[HSE06 ΔSCF on r2SCAN+rVV10 geometries] hydroxylated monoclinic HfO2(-111), with 2.3 terminal OH, 2.3 bridging OH and 2.3 H2O per nm², C atom (bonded to H and 2 O) of intact adsorbed HCOOH, coverage 0.76 per nm² (remark: not checked against measurements; at best metastable, as a reacted form is lower; less sure, as electrons probably drifted into a level that the hole pulls down): shift in carbon 1s binding energy from that of carbon bonded to H and 2 O in HCOOH vapour = -1.51 eV
[r2SCAN ΔSCF on r2SCAN+rVV10 geometries] AlN(0001), with OH on three in four of the top Al atoms and H2O on the rest, C atom (in C2H3O2; bonded to 3 H and C) of reacted acetic acid (split into C2H3O2 (on Al) and H (on O)), coverage 1.00 per nm² (remark: not checked against measurements; the slab has an unscreened polarization field; the surface is metastable, as it has a lower form; other products may be lower): C 1s core-level shift with respect to C bound to 3 H and another C in gaseous AcOH = -1.50 eV, initial-state C 1s binding energy shift with respect to C bound to 3 H and another C in gaseous AcOH = -0.26 eV, C 1s BE shift due to final-state effects (ref. C bound to 3 H and C in AcOH vapour) = -1.24 eV
[r2SCAN ΔSCF on r2SCAN+rVV10 geometries] α-cristobalite SiO2(101) with 4.9 single silanols per nm², C atom (in C5H15N2O3Sn; bonded to 3 H and N; one of 4 alike) of the adsorbed product of the step O-SnMe(NMe2)2* + O3 → O-Sn(NMe2)2(OOOMe)* (earlier: SnMe(NMe2)3 binds at O-H and loses NMe2 as HNMe2), coverage 0.61 per nm² (remark: not checked against measurements; the product may have lower forms): core-level C 1s binding-energy shift (relative to C bonded to 3 H and N in gaseous SnMe(NMe2)3) = 0.53 eV, initial-state part of the C 1s shift (relative to C bonded to 3 H and N in gaseous SnMe(NMe2)3) = 1.12 eV, final-state (screening) part of the C 1s shift (relative to C bonded to 3 H and N in gaseous SnMe(NMe2)3) = -0.59 eV
[HSE06 ΔSCF on r2SCAN+rVV10 geometries] pristine β-Si₃N₄(0001), C atom (bonded to 2 H and C, and to Si of the surface) of intact adsorbed GaEt3, at a coverage of 0.67/nm² (remark: not checked against measurements; the surface is metastable, as it has a lower form; partly dissociated, with a bond stretched by over 18%; at best metastable, as a reacted form is lower): ΔEB(C 1s) vs. C bonded to 2 H, C and Ga in the free GaEt3 molecule = 0.61 eV
[PBEsol ΔSCF on r2SCAN+rVV10 geometries] hydroxylated α-Al2O3(0001), with 15.3 bridging OH per nm², C atom (in CH3AlClO3; bonded to 2 H, O and Al) of the adsorbed product of the step O-AlMeCl* + O3 → O-AlCl(CH2-OOOH)* (earlier: AlMe2Cl monomer binds at O-H and loses Me as CH4), coverage 0.73 per nm² (remark: not checked against measurements; the product may have lower forms): C 1s CLS (reference: C bonded to 3 H and Al in AlMe2Cl gas) = -1.00 eV
[r2SCAN ΔSCF on r2SCAN+rVV10 geometries] bare (0001)-oriented ruthenium surface, C atom (bonded to H and 2 C, and to Ru of the surface; one of 5 alike) of intact adsorbed benzaldehyde, at a coverage of 0.99/nm² (remark: not checked against measurements): core-level C 1s binding-energy shift (relative to C bonded to H and 2 C in gaseous benzaldehyde, a mean over 5 such atoms, after adding the adsorbate-free surface's work function) = -1.37 eV, initial-state part of the C 1s shift (relative to C bonded to H and 2 C in gaseous benzaldehyde, a mean over 5 such atoms, after adding the adsorbate-free surface's work function) = 1.35 eV, final-state (screening) part of the C 1s shift (relative to C bonded to H and 2 C in gaseous benzaldehyde, a mean over 5 such atoms, after adding the adsorbate-free surface's work function) = -2.72 eV
[PBEsol ΔSCF on r2SCAN+rVV10 geometries] Si(100)-(2×1), with one H on each dimer atom, C atom (in C8H18N2Ni; bonded to 2 N and C) of the adsorbed product of the step Si-H* + Ni(iPr-amd)2 → Si-Ni(iPr-amd)* + HiPr-amd (iPr-amd = N,N'-diisopropylacetamidinato), coverage 0.85 per nm² (remark: not checked against measurements; the product may have lower forms; less sure, as electrons probably drifted into a level that the hole pulls down): ΔEB(C 1s) relative to C bound to 4 H in CH₄(g) = 0.29 eV
[PBEsol ΔSCF on HSE06 geometries] SiO₂/4H-SiC(11̄00), C atom (bonded to 3 Si at 1.78 to 1.79 Å; 3.4 Å from the defect's centre; 1.2 Å into the 4H-SiC from the interface) at interstitial C (charge -1; spin moment 1 μB; 1.2 Å into the amorphous SiO2 from the interface) in a stack (remark: atoms' shifts narrowly missed their lab check; one small model of the interface; the mean of any spin-split line): C 1s core-level shift (CLS) referenced to the average binding energy inside the 4H-SiC with the defect absent = -2.14 eV
[PBEsol ΔSCF on r2SCAN+rVV10 geometries] OH-terminated m-ZrO₂(1̄11) (4.5 bridging OH nm⁻²), C atom (bonded to 3 H and C; one of 4 alike) of intact adsorbed Zr(NEtMe)4, at a coverage of 0.75/nm² (remark: not checked against measurements; a bond of the surface opens): C 1s CLS referenced to C bonded to 3 H and C in the free Zr(NEtMe)4 molecule = -0.70 eV
[r2SCAN ΔSCF on r2SCAN+rVV10 geometries] surface-hydroxylated bixbyite-structured In₂O₃(111) bearing 3.4 bridge-bonded OH per nm², C atom (in C2H6In; bonded to 3 H and In; C-In 2.14 Å) of the adsorbed product of the step O-H* + InMe3 → O-InMe2* + CH4, at a coverage of 0.56/nm² (remark: not checked against measurements; the product may have lower forms): shift in carbon 1s binding energy from that of carbon bonded to 3 H and In in trimethylindium vapour = -1.46 eV, ground-state (initial-state) contribution to the C 1s binding-energy shift relative to C bonded to 3 H and In in gaseous InMe3 = -0.42 eV, ΔEFS, final-state part of the C 1s CLS referenced to C bound to 3 H and In in gaseous In(CH3)3 = -1.04 eV
[PBEsol ΔSCF on r2SCAN+rVV10 geometries] bare (111)-oriented iridium surface, C atom (in C7H9; bonded to H and 2 C, and to Ir of the surface; C-C 1.44 to 1.48 Å, C-surface Ir 2.19 Å; one of 3 alike) of the adsorbed product of the step Ru(EtCp)2 → Ru(EtCp)* + EtCp*, at a coverage of 0.98/nm² (remark: not checked against measurements; the product may have lower forms): core-level C 1s binding-energy shift (relative to C bonded to H, 2 C and Ru in gaseous Ru(EtCp)2, the lower in binding energy of 2 such, after adding the adsorbate-free surface's work function) = 0.08 eV